Within DD-r²SCANH, fergusonite lutetium niobate (uniaxial [100] strain of +1.6%) is found to have a calculated smallest direct gap of 6.153 eV.